| Compound | System | Method | Remark | Ru 3d core-level shift relative to the free RuO4 molecule (solid BE from E_F, molecular BE from E_vac) [eV] | Ru 3d BE shift vs. the mean BE inside the defect-free electrode [eV] |
|---|---|---|---|---|---|
| amorphous HfO2 layer contacted on both sides by Ru(0001) | Ru atom (bonded to 9 Ru at 2.59 to 2.73 Å and 2 Hf at 3.15 to 3.27 Å; 2.2 Å from the defect's centre; in the electrode's outer plane) at an O vacancy (2.2 Å into the amorphous HfO2 from the electrode's outer plane) in a stack | LAK ΔSCF on r2SCAN geometries | atoms' shifts narrowly missed their lab check; one small model of the interface; the stack has a lower, rebuilt form; includes a wider rearrangement of the stack | -15.71 | -0.46 |